{"compound": "CaNd2S2F4", "space_group": "I4/mmm", "method": "DFT (PBE)", "modulus of rigidity (G) [GPa]": 47, "E-modulus [GPa]": 121}
{"compound": "intermetallic Lu12Co4Ni3", "space_group": "Immm, orthorhombic", "method": "the learned potential PET-OMATPES, at its own relaxed structure and not DFT's", "MLIP-relaxed volume [Å³/atom]": 20.89, "E_f (MLIP energies, MLIP-relaxed geometries) [eV per atom]": -0.207, "MLIP energy above competing phases (MLIP-relaxed structures) [meV per atom]": 75}
{"compound": "Ni3In2S2 (nickel indium sulfide)", "space_group": "R-3m, rhombohedral", "method": "r2SCAN meta-GGA", "mass per unit volume [g/cm³]": 6.94, "atomisation energy per atom [eV per atom]": 4.01, "N(EF) [per eV per atom]": 0.42}
{"compound": "Cr(SO4)F", "space_group": "C2/c, monoclinic", "method": "r2SCAN+U", "largest atomic magnetic moment [μB]": 2.39, "μ_0M_s [T]": 0.00, "energetic preference for ferromagnetism over the lowest-lying alternative ordering [meV per magnetic atom]": -3}
{"compound": "K2FeScO4 (potassium iron scandium oxide)", "space_group": "I-4, tetragonal", "method": "r2SCAN+rVV10", "enthalpy of formation [eV per atom]": -2.36}
{"compound": "EuInBS3", "space_group": "P-6", "method": "r2SCAN+rVV10", "largest atomic magnetic moment [μB]": 6.80, "μ_0M_s [T]": 0.58, "energetic preference for ferromagnetism over the lowest-lying alternative ordering [meV per magnetic atom]": 6}
{"compound": "Tb3NbO7", "space_group": "Amm2", "method": "DFT (PBE)", "enthalpy of formation [eV per atom]": -3.30}
{"compound": "intermetallic LiRu2Sn", "space_group": "Fm-3m, cubic", "method": "r2SCAN meta-GGA", "volume per atom [Å³/atom]": 14.7}
{"compound": "intermetallic CoBe3", "space_group": "P63/mmc, hexagonal", "method": "r2SCAN meta-GGA", "mass per unit volume [g/cm³]": 4.37, "atomisation energy per atom [eV per atom]": 4.22, "N(EF) [per eV per atom]": 0.41}
{"compound": "Li2ZnB2O5", "space_group": "C2221, orthorhombic", "method": "HSE06 hybrid DFT", "calculated minimum direct energy gap [eV]": 6.11}
{"compound": "holmium oxybromide (HoOBr)", "space_group": "P4/nmm, tetragonal", "method": "DFT (PBE)", "enthalpy of formation [eV per atom]": -2.94}
{"compound": "sodium silanide (NaSiH3)", "space_group": "Cm, monoclinic", "method": "r2SCAN meta-GGA", "modulus of rigidity (G) [GPa]": 5.7, "E-modulus [GPa]": 15}
{"compound": "In(OH)2F·H2O", "space_group": "P21", "method": "r2SCAN+rVV10", "net spin moment [μB/atom]": 0.00}
{"compound": "Pa2Ti", "space_group": "R-3m", "method": "DFT (PBE)", "volume per atom [Å³/atom]": 22.4}
{"compound": "CsTl2AlF6 (cesium thallium aluminum fluoride)", "space_group": "I4/mmm, tetragonal", "method": "r2SCAN meta-GGA", "enthalpy of formation [eV per atom]": -2.91}
{"compound": "gallium phosphate (GaPO4)", "space_group": "Cmm2, orthorhombic", "method": "r2SCAN meta-GGA", "enthalpy of formation [eV per atom]": -2.28, "expt.": "GaPO4 (trigonal, P3121): formation enthalpy = -1413 kJ/mol"}
{"compound": "TaNb2SiB", "space_group": "Pmc21, orthorhombic", "method": "DFT (PBE)", "volume per atom [Å³/atom]": 14.3}
{"compound": "ZrMnGa5", "space_group": "P4/mmm", "method": "r2SCAN meta-GGA", "net spin moment [μB/atom]": 0.00}
{"compound": "LaTa3O9", "space_group": "P4/mmm", "method": "r2SCAN meta-GGA", "mass per unit volume [g/cm³]": 7.44, "energy relative to the most stable decomposition products [meV per atom]": 68, "atomisation energy per atom [eV per atom]": 7.35}
{"compound": "FeRuP4 (iron ruthenium phosphide)", "space_group": "P2/m, monoclinic", "method": "HSE06 hybrid DFT", "calculated band gap Eg [eV]": 1.13}
{"compound": "lithium aluminum disulfide (LiAlS2)", "space_group": "Pna21, orthorhombic", "method": "HSE06 hybrid DFT", "calculated minimum direct energy gap [eV]": 5.39, "mass per unit volume [g/cm³]": 2.05, "energy relative to the most stable decomposition products [meV per atom]": -84}
{"compound": "CsGdZnO3 (cesium gadolinium zinc oxide)", "space_group": "Cmcm, orthorhombic", "method": "r2SCAN meta-GGA", "net spin moment [μB/atom]": 0.00}
{"compound": "InPaO4 (indium protactinium oxide)", "space_group": "C2/c, monoclinic", "method": "DD-RSH-CAM with spin-orbit coupling", "calculated band gap Eg [eV]": 5.63}
{"compound": "NaNiBO3", "space_group": "P213", "method": "r2SCAN+U", "K0 [GPa]": 66}
{"compound": "La2IrSi", "space_group": "Cmc21", "method": "r2SCAN meta-GGA", "net spin moment [μB/atom]": 0.00}
{"compound": "ilmenite-type TiSnO3", "space_group": "R-3", "method": "DFT (PBEsol)", "mass per unit volume [g/cm³]": 4.64}
{"compound": "Hg2PtF6", "space_group": "I4/mmm", "method": "HSE06 hybrid DFT", "net spin moment [μB/atom]": 0.00}
{"compound": "Fe2ReO6 (iron rhenium oxide)", "space_group": "P42/mnm, tetragonal", "method": "PBE, unrelaxed", "PBE average altermagnetic splitting [eV]": 0.104, "largest altermagnetic band splitting calculated with PBE [eV]": 0.57, "PBE current spin polarization along the optimal direction [%]": 19, "largest PBE site magnetic moment [μB]": 3.30}
{"compound": "aluminum orthoborate (AlBO3)", "space_group": "C2/c, monoclinic", "method": "DFT (PBE)", "modulus of rigidity (G) [GPa]": 169, "E-modulus [GPa]": 410}
{"compound": "clinopyroxene MgFeSi2O6", "space_group": "C2/c, monoclinic", "method": "r2SCAN+U", "calculated band gap Eg [eV]": 3.07}
{"compound": "intermetallic Ta7Co3", "space_group": "P6/mmm, hexagonal", "method": "r2SCAN meta-GGA", "enthalpy of formation [eV per atom]": -0.02}
{"compound": "mercury(II) metavanadate (HgV2O6)", "space_group": "C2/m, monoclinic", "method": "r2SCAN meta-GGA", "enthalpy of formation [eV per atom]": -2.05}